First-principles data

formula	symmetry	system	functional	remark	result
monoclinic HfO2	P21/c	Lu on Hf's site next to Lu on Hf's site, net spin 0 μB at charge 0 and 1 μB at charge -1, in a metastable form at charge -1	r²SCAN	one charge is never the lowest (negative U); such values missed their lab check	Franck–Condon relaxation energy in charge state -1 after a vertical transition from charge state 0 4.21 eV
IGZO	P2/m	W(In)–Vac(Ga) pair, with its cations ordered, on the In site with 6 O neighbours at a mean 2.19 Å, net spin 2 μB at charge +2 and 1 μB at charge +1	HSE06	such values missed their lab check	Franck–Condon relaxation energy in charge state +2 after a vertical transition from charge state +1 0.84 eV; dimensionless Huang–Rhys coupling constant S for the defect relaxing in charge state +2 from its charge +1 geometry 29; ħω_eff, charge state q = +2, along the +2/+1 configuration coordinate 23 meV; Franck–Condon relaxation energy in charge state +1 after a vertical transition from charge state +2 1.16 eV; dimensionless Huang–Rhys coupling constant S for the defect relaxing in charge state +1 from its charge +2 geometry 34; ħω_eff, charge state q = +1, along the +2/+1 configuration coordinate 29 meV
B4 zinc oxide	-	Ga(Zn)–Vac(O) pair, net spin 0 μB at charge +3 and 1 μB at charge +2, in a metastable form at charge +3	r²SCAN	one charge is never the lowest (negative U); the pair isn't bound at some charges; from an extrapolated curve; such values missed their lab check	Franck–Condon relaxation energy in charge state +2 after a vertical transition from charge state +3 1.12 eV; dimensionless Huang–Rhys coupling constant S for the defect relaxing in charge state +2 from its charge +3 geometry 55
wurtzite gallium nitride	P63mc	S(N)–Vac(Ga) pair, net spin 2 μB at charge 0 and 1 μB at charge -1	DD-r²SCAN	such values missed their lab check	Franck–Condon relaxation energy in charge state 0 after a vertical transition from charge state -1 0.62 eV; dimensionless Huang–Rhys coupling constant S for the defect relaxing in charge state 0 from its charge -1 geometry 14; ħω_eff, charge state q = 0, along the 0/-1 configuration coordinate 38 meV; Franck–Condon relaxation energy in charge state -1 after a vertical transition from charge state 0 0.66 eV; dimensionless Huang–Rhys coupling constant S for the defect relaxing in charge state -1 from its charge 0 geometry 14; ħω_eff, charge state q = -1, along the 0/-1 configuration coordinate 41 meV
low quartz (silica)	-	C(O)–K(i) pair, net spin 1 μB at charge 0 and 0 μB at charge -1	HSE06	such values missed their lab check	Franck–Condon relaxation energy in charge state 0 after a vertical transition from charge state -1 1.17 eV; dimensionless Huang–Rhys coupling constant S for the defect relaxing in charge state 0 from its charge -1 geometry 19; ħω_eff, charge state q = 0, along the 0/-1 configuration coordinate 51 meV; Franck–Condon relaxation energy in charge state -1 after a vertical transition from charge state 0 1.19 eV; dimensionless Huang–Rhys coupling constant S for the defect relaxing in charge state -1 from its charge 0 geometry 18; ħω_eff, charge state q = -1, along the 0/-1 configuration coordinate 55 meV
diamond cubic silicon	Fd-3m	In(Si)–O(i) pair, net spin 1 μB at charge 0 and 0 μB at charge -1	HISS	the pair isn't bound at some charges; such values missed their lab check	Franck–Condon relaxation energy in charge state 0 after a vertical transition from charge state -1 0.35 eV; Franck–Condon relaxation energy in charge state -1 after a vertical transition from charge state 0 0.41 eV
4H-SiC	P63mc	B on Si's site next to Mg on Si's site, on the quasi-cubic site of Si and the quasi-cubic site of Si, net spin 1 μB at charge -2 and 0 μB at charge -3, in a metastable form at charge -3	DD-r²SCAN	the pair isn't bound at some charges; such values missed their lab check	Franck–Condon relaxation energy in charge state -2 after a vertical transition from charge state -3 0.43 eV; dimensionless Huang–Rhys coupling constant S for the defect relaxing in charge state -2 from its charge -3 geometry 5.5; ħω_eff, charge state q = -2, along the -2/-3 configuration coordinate 70 meV; Franck–Condon relaxation energy in charge state -3 after a vertical transition from charge state -2 0.46 eV; dimensionless Huang–Rhys coupling constant S for the defect relaxing in charge state -3 from its charge -2 geometry 5.6; ħω_eff, charge state q = -3, along the -2/-3 configuration coordinate 76 meV
β-gallium oxide	-	O(i) defect, net spin 1 μB at charge +1 and 0 μB at charge 0	HISS	such values missed their lab check	Franck–Condon relaxation energy in charge state +1 after a vertical transition from charge state 0 1.69 eV; dimensionless Huang–Rhys coupling constant S for the defect relaxing in charge state +1 from its charge 0 geometry 50; ħω_eff, charge state q = +1, along the +1/0 configuration coordinate 30 meV; Franck–Condon relaxation energy in charge state 0 after a vertical transition from charge state +1 1.89 eV; dimensionless Huang–Rhys coupling constant S for the defect relaxing in charge state 0 from its charge +1 geometry 44; ħω_eff, charge state q = 0, along the +1/0 configuration coordinate 39 meV